First-principles data

Within HISS, a Ga vacancy with added 3 H near the interface of pseudomorphic Al0.25Ga0.75N on GaN(0001) (4.2 Å into the Al0.25Ga0.75N from interface 1, the Ga face, (0001), of GaN against Al0.25Ga0.75N) (remark: one site in one model; not checked against measurements) is found to have a binding energy against dissociation into 3 free H atoms (positive = bound), with charge 0 conserved of 14.49 eV, a binding energy relative to 3 free H atoms (positive if bound), Fermi level at mid-gap of GaN of 14.15 eV and a dissociation energy into 3 free H atoms, Fermi level at the CBM of GaN of 8.88 eV.